Computed values

Within ωB97X-D3(BJ), the reactant complex of the gas-phase abstraction Ni(tmeda)Cl2 + O → Ni(CH3N(CH2)CH2CH2N(CH3)CH3)Cl2 + OH (triplet; tmeda: tetramethylethylenediamine) (remark: spin-contaminated) is found to have a C-H distance (bond that the reaction breaks) of 1.10 Å, a C-H Mayer bond order (bond that the reaction breaks) of 0.94, a O-H distance (bond that the reaction forms) of 2.64 Å and a O-H Mayer bond order (bond that the reaction forms) of 0.00.

the pre-reaction complex for the gas-phase abstraction reaction Al(C2H5)3 + Br → Al(CH3CH)(C2H5)2 + HBr (doublet spin state) was studied in ωB97X-D3(BJ), where its C-H distance (bond that the reaction breaks) equals 1.10 Å, its C-H Mayer bond order (bond that the reaction breaks) equals 0.92, its Br-H distance (bond that the reaction forms) equals 3.26 Å and its Br-H Mayer bond order (bond that the reaction forms) equals 0.00.

the reactant complex of the gas-phase abstraction Ti(CH3)2Cp2 + CH3 → Ti(CH2)(CH3)Cp2 + CH4 (doublet spin state) was studied in ωB97X-D3(BJ), where its C-H distance (bond that the reaction breaks) equals 1.10 Å, its C-H Mayer bond order (bond that the reaction breaks) equals 0.94, its C-H distance (bond that the reaction forms) equals 3.40 Å and its C-H Mayer bond order (bond that the reaction forms) equals 0.00.

Within ωB97X-D3(BJ), the gas-phase abstraction Ru(EtCp)2 + F → Ru(cyclo[C(CH2CH2)CHCHCHCH])(EtCp) + HF is found to have a C-H distance (reacting bond in the first reactant) of 1.10 Å, a C-H Mayer bond order (reacting bond in the first reactant) of 0.97, a Hirshfeld charge on the Ru in the first reactant of 0.30 e and a Hirshfeld charge on the C at the reaction site in the first reactant of -0.12 e.

Within ωB97X-D3(BJ), the vapor-phase oxidative addition (OA) step IrCl3 + CH4 → IrH(CH3)Cl3 (remark: a species has a lower, rearranged form) is found to have a C-H distance (broken bond, in the product) of 2.98 Å, a C-H Mayer bond order (broken bond, in the product) of 0.00, a Ir-C distance (new bond in the product) of 1.99 Å, a Ir-C Mayer bond order (new bond in the product) of 1.02, a Ir-H distance (new bond in the product) of 1.54 Å and a Ir-H Mayer bond order (new bond in the product) of 0.91.

Br + Ga(C2H5)3 → HBr + Ga(CH3CH)(C2H5)2 (abstraction, gas phase) was studied in ωB97X-D3(BJ), where its C-H distance (reacting bond in the first reactant) equals 1.11 Å, its C-H Mayer bond order (reacting bond in the first reactant) equals 0.92, its Hirshfeld charge on the Ga in the first reactant equals 0.50 e and its Hirshfeld charge on the C at the reaction site in the first reactant equals -0.23 e.

the reactant complex of the gas-phase abstraction Rh(Me-amd)(CO)2 + CH3 → Rh(CH3NC(CH3)NCH2)(CO)2 + CH4 (doublet; Me-amd: N,N'-dimethylacetamidinate) was studied in ωB97X-D3(BJ), where its C-H distance (bond that the reaction breaks) equals 1.16 Å, its C-H Mayer bond order (bond that the reaction breaks) equals 0.76, its C-H distance (bond that the reaction forms) equals 2.62 Å and its C-H Mayer bond order (bond that the reaction forms) equals 0.00.

Within ωB97X-D3(BJ), the pre-reaction complex for the gas-phase abstraction reaction Zn(CH3)2 + O → Zn(CH2)(CH3) + OH (triplet electronic state) (remark: a structure keeps a stray imaginary mode) is found to have a C-H distance (bond that the reaction breaks) of 1.09 Å, a C-H Mayer bond order (bond that the reaction breaks) of 0.97, a O-H distance (bond that the reaction forms) of 2.85 Å and a O-H Mayer bond order (bond that the reaction forms) of 0.00.

Within ωB97X-D3(BJ), the transition state of the gas-phase abstraction Pt(CH3)2(cod) + Br → Pt(cyclo[CH2CH2CHCHCH2CHCHCH])(CH3)2 + HBr (doublet path; cod: 1,5-cyclooctadiene) is found to have a C-H distance (breaking bond) of 1.46 Å, a C-H Mayer bond order (breaking bond) of 0.36, a Br-H distance (forming bond) of 1.59 Å and a Br-H Mayer bond order (forming bond) of 0.66.

the transition state of the gas-phase abstraction MoH2(EtCp)2 + OH → MoH2(cyclo[C(CH2CH2)CHCHCHCH])(EtCp) + H2O (doublet pathway) was studied in ωB97X-D3(BJ), where its C-H distance (breaking bond) equals 1.20 Å, its C-H Mayer bond order (breaking bond) equals 0.71, its O-H distance (forming bond) equals 1.35 Å and its O-H Mayer bond order (forming bond) equals 0.37.

Within ωB97X-D3(BJ), the gas-phase reaction of Hf(N(CH3)2)4 with OH to form Hf(CH3NCH2)(N(CH3)2)3 and H2O is found to have a C-H distance (reacting bond in the first reactant) of 1.10 Å, a C-H Mayer bond order (reacting bond in the first reactant) of 0.95, a Hirshfeld charge on the Hf in the first reactant of 0.70 e and a Hirshfeld charge on the C at the reaction site in the first reactant of -0.07 e.

Within ωB97X-D3(BJ), the product complex of the gas-phase abstraction Ir(Me-amd)(CO)2 + O → Ir(CH3NC(CH2)NCH3)(CO)2 + OH (triplet; Me-amd: N,N'-dimethylacetamidinate) is found to have a C-H distance (bond that the reaction breaks) of 4.70 Å, a C-H Mayer bond order (bond that the reaction breaks) of 0.00, a O-H distance (bond that the reaction forms) of 0.96 Å and a O-H Mayer bond order (bond that the reaction forms) of 0.97.

the transition state of the gas-phase abstraction Nb(CH3O)5 + CH3 → Nb(CH3O)4(HCHO) + CH4 (doublet path) was studied in ωB97X-D3(BJ), where its C-H distance (breaking bond) equals 1.29 Å, its C-H Mayer bond order (breaking bond) equals 0.59, its C-H distance (forming bond) equals 1.42 Å and its C-H Mayer bond order (forming bond) equals 0.46.

the pre-reaction complex for the gas-phase abstraction reaction Ti(CH3)Cl3 + H → Ti(CH2)Cl3 + H2 (doublet spin state) was studied in ωB97X-D3(BJ), where its C-H distance (bond that the reaction breaks) equals 1.10 Å, its C-H Mayer bond order (bond that the reaction breaks) equals 0.91, its H-H distance (bond that the reaction forms) equals 3.07 Å and its H-H Mayer bond order (bond that the reaction forms) equals 0.00.

the gas-phase abstraction Rh(EtCp)(chd) + CH3 → Rh(cyclo[C(CH2CH2)CHCHCHCH])(chd) + CH4 (chd: 1,3-cyclohexadiene) was studied in ωB97X-D3(BJ), where its C-H distance (reacting bond in the first reactant) equals 1.10 Å, its C-H Mayer bond order (reacting bond in the first reactant) equals 0.97, its Hirshfeld charge on the Rh in the first reactant equals 0.33 e and its Hirshfeld charge on the C at the reaction site in the first reactant equals -0.12 e.

the transition state of the gas-phase abstraction Ni(Me-amd)2 + H → Ni(CH3NC(CH2)NCH3)(Me-amd) + H2 (doublet path; Me-amd: N,N'-dimethylacetamidinate) was studied in ωB97X-D3(BJ), where its C-H distance (breaking bond) equals 1.34 Å, its C-H Mayer bond order (breaking bond) equals 0.49, its H-H distance (forming bond) equals 0.95 Å and its H-H Mayer bond order (forming bond) equals 0.51.